Calculated properties

r²SCAN+rVV10 gives a single In adatom at a B step (with a triangular microfacet) of Pt(111) (remark: the slab's magnetism may be an artefact) an energy at the step's foot relative to the terrace of -0.624 eV.

HSE06 on r²SCAN geometries predicts that an In atom (bonded to 6 O; to 5 O without the defect; 2.58 Å from the defect) at interstitial H (charge +1; as a hydroxyl; nearest metals Ga at 2.4 Å, In at 2.6 Å, In at 2.7 Å, In at 3.0 Å and Ga at 3.1 Å) in a-In-Ga-O (cation ratio In:Ga = 1:2) (remark: such values missed their lab check, which had only other elements; a learned potential made the glass) has a quadrupole coupling C_Q of ¹¹⁵In of 186 MHz.

r2SCAN gives an O vacancy with added 2 H near the interface of amorphous Al2O3 on amorphous SiO2 (5.2 Å into the amorphous Al2O3 from interface 1) (remark: one site in one model; not checked against measurements) a binding energy (positive if bound) relative to 2 separate atoms of interstitial H 2.1 Å into the amorphous Al2O3 (Fermi level at the CBM of amorphous Al2O3) of -0.37 eV.

ωB97M-V with measured sublimation enthalpies and rev-vdW-DF2's formation energy of the solid predicts that the reaction [Al(N(CH3)2)3]2(g) + 1/2 [RhCl(CO)2]2(g) → RhAl(s) + Al(N(CH3)2)2Cl(g) + 4 CH3NCH2(g) + 2 CO(g) + 2 H2(g) (remark: this method missed its lab check) has a reaction enthalpy at 298 K of 5.05 eV.

r²SCAN+rVV10 predicts that layered hexagonal ZnO with Ge donors on 2.08% of the cation sublattice and compensating metal-site vacancies on 2.08% of it, flat layers imposed (σ = 0, single SQS configuration, Zn46GeO48) has a volume per cation site of 22.38 Å³ and a c/a ratio of 1.300.

LAK on r²SCAN geometries predicts that an In atom (bonded to 5 O; 2.18 Å from the defect) at an O vacancy (charge +2; the missing O was bonded to 1 In and 2 Ga; nearest metals Ga at 2.2 Å, In at 2.2 Å, Ga at 2.8 Å, Zn at 3.0 Å and In at 3.1 Å) in amorphous In-Ga-Zn oxide (In:Ga:Zn = 2:3:1) (remark: such values missed their lab check, which had only other elements; a learned potential made the glass) has a quadrupole coupling C_Q of ¹¹⁵In of 325 MHz.

HSE06 gives V_O with added N near the a-La2O3/a-SiO2 interface (depth in a-La2O3 = 1.8 Å, relative to interface 1) (remark: one site in one model; a metastable level; the passivant doesn't stay bonded at the defect; includes a wider rearrangement of the stack; an unsure charge correction; this method missed its lab check) a transition level above valence band of amorphous La2O3 (+3/+2) of 2.10 eV.

optB86b-vdW on r²SCAN geometries gives V migration by the interstitial mechanism in MoSi2 (space group I4/mmm) (remark: not checked against measurements; may not be converged with the cell's size) a solution energy at the highest saddle (against bulk V) of 6.37 eV.

RPBE//r²SCAN+rVV10 predicts that the reaction N-H* + N-AlCl2* → (N)2AlCl* + HCl (later ligand exchange; following N-H* + AlCl3 → N-AlCl2* + HCl; the grafted Al is bonded to one N and two NH2 of the surface) on AlN(10-10) with NH2 on every surface Al and H on every surface N, one per atom (A = 0.93 nm² per surface cell) (remark: r2SCAN+rVV10 missed its lab check on barriers; may be largely strain; other bonds change too; the path ends above the lowest product, and the step's own rise may be far lower; the saddle may be that of another motion) has an overall barrier (largest rise from any state to a later one, desorption included) of 2.25 eV.

r²SCAN molecular dynamics gives a struck O lattice atom in InGaZnO4 (layered, Ga/Zn ordering, b < a < c, PKA with 2 Ga and 2 Zn nearest neighbours, 182 atoms, 0 K, fired about 3° off the backward direction of one bond, 62° from the closest bond, 102° from [001], track passing 1.0 Å from the O atom 4.2 Å ahead, one simulation of a 15.7 eV kick) (remark: may be off, as a trajectory didn't conserve energy well) a distance of the struck atom from its site (at 2.45 fs) of 0.33 Å, a distance of the struck atom from its site (at 4.09 fs) of 0.55 Å, a distance of the struck atom from its site (at 5.75 fs) of 0.77 Å, a distance of the struck atom from its site (at 8.34 fs) of 1.09 Å, a distance of the struck atom from its site (at 12.9 fs) of 1.62 Å and a distance of the struck atom from its site (at 18.87 fs) of 2.24 Å.

LAK with a full core hole on r²SCAN geometries predicts that an O atom (neighbours Ga at 1.83 Å (which has 4 O), Zn at 1.97 Å (4 O), Zn at 2.03 Å (5 O)) in a-Ga-Zn-O (cation ratio Ga:Zn = 1:1) (no defects, quench no. 8, restructured to lower energy, spectral broadening 1 eV, energy calibration based on the experimental peak position of ZnO) (remark: such values missed their lab check; a learned potential made the glass) has an onset of the O K-edge absorption (where the cross-section reaches 0.25 Mb) of 531.62 eV, a centroid of the O K-edge absorption (over 528 to 548 eV) of 538.41 eV, a peak energy of the O K-edge absorption (1st of 4 peaks) of 533.6 eV, a peak energy of the O K-edge absorption (2nd of 4 peaks) of 535.9 eV, a peak energy of the O K-edge absorption (3rd of 4 peaks) of 538.5 eV and a peak energy of the O K-edge absorption (4th of 4 peaks) of 541.0 eV.

CCSD(T)//ωB97X-D3(BJ) predicts that the gas-phase dissociative electron attachment e⁻ + SbCl2(OtBu) → SbCl2⁻ + OtBu (remark: not checked against measurements; a ground state's spin is unsure) has a thermochemical threshold energy at 0 K of 1.37 eV.

r2SCAN gives an O atom (bonded to 4 Zn; 3.03 Å from the defect) at an O vacancy with one H 3.5 Å away (charge -1; as H on metal; the missing O was bonded to 1 In and 3 Zn; the metals nearest to the vacant site are In at 1.6 Å, Zn at 1.9 Å, Zn at 2.6 Å, Zn at 2.6 Å and Zn at 3.0 Å) in a-In-Zn-O (cation ratio In:Zn = 1:5) (remark: not checked against measurements; a learned potential made the glass; metals trap two of the electrons, and in HSE06 such forms are almost never as stable as charge +1; includes a lasting rearrangement of the glass; without the cell's charged background, about 0.2 eV higher per unit of positive charge; with the core hole its sign may differ) an initial-state O 1s binding-energy shift (relative to its element's mean in the defect-free film) of 0.22 eV and an initial-state O 1s binding-energy shift (relative to the same atom without the defect) of 0.37 eV.

a mean-field microkinetic model on rev-vdW-DF2 (worse than guessing on published processes) predicts that the three-pulse thermal ALD process for NiAl with NiCl2 first, AlI3 second and H2 third on Al-terminated NiAl(100) (doses: 10 Pa for 2 s then 100 Pa for 10 s then 100 Pa for 10 s, with 5 s purges) (remark: this model missed its lab check; growth may be false or begin too cold, as the functionals may put it too far downhill; growth from the precursor alone may be false; by-products leave only because the model's crowding weakens their binding; unlimited, CVD-like growth from an endless supply of gas, off the film's composition, with solid NiCl2 favoured) has a net Al growth per cycle (300 °C) of 0.00 atoms/nm² and a net Ni growth per cycle (300 °C) of 1.1 atoms/nm².

r²SCAN + Landauer transport predicts that P at the Σ19 (331)[1-10] symmetric tilt grain boundary in fcc Cu (substituting for Cu, 3.59 solute atoms per nm²) (remark: this method missed its lab check on pure metals' clean boundaries; may not be converged) has a specific resistance added to the clean boundary's of 0.196 fΩ m², a specific resistance of 0.450 fΩ m², a mean electron reflection probability of 34.2 % and a Landauer conductance per area of 0.7601 ×10¹⁵ S/m².

ωB97M-V with measured sublimation enthalpies predicts that the reaction Ni(tmeda)Cl2(g) + BH3(g) → Ni(s) + BHCl2(g) + 2 C2H2(g) + 2 HCN(g) + 6 H2(g) (tmeda: tetramethylethylenediamine) (remark: this method missed its lab check) has a reaction enthalpy at 298 K of 7.70 eV.